At the r2SCAN level, an O atom (bonded to 1 In and 2 Ga; 3.45 Å from the defect) at an O vacancy holding one H (charge +1; as H on metal; the missing O was bonded to 1 In, 2 Ga and 1 Zn; nearest metals Ga at 1.8 Å, Zn at 2.1 Å, Ga at 2.3 Å, In at 2.4 Å and Ga at 3.5 Å) in amorphous multicomponent oxide with In, Ga and Zn cations in a mole ratio of 1:4:1 (remark: such values missed their lab check; a learned potential made the glass) shows a ¹⁷O QCC (C_Q) of 5.24 MHz and an EFG asymmetry parameter η of 0.58.

At the HSE06 on r2SCAN geometries level, an O atom (bonded to 1 In and 2 Zn at 1.90 to 2.12 Å) in amorphous multicomponent oxide with In, Ga and Zn cations in a mole ratio of 2:1:3 (defect-free, melt-quenched sample 6) (remark: such values missed their lab check; a learned potential made the glass) shows a ¹⁷O QCC (C_Q) of 3.96 MHz.